DFT results

We ran DFT (PBEsol) on TiRhCu2 (I4/mmm) and found that its energy of formation is -0.41 eV per atom. When Al2CS (I-42d) is calculated with r2SCAN meta-GGA, the energy of formation is -0.76 eV per atom. We ran SevenNet-0+D3(BJ) (machine-learned potential) on BaAgAsO4 (P-42c) and found that its energy of formation is -1.55 eV per atom. We ran DFT-LDA on Nb2Co2GaBi (I-42d) (remark: doubtful: it includes the strain energy of another functional's geometry) and found that its energy of formation is -0.29 eV per atom.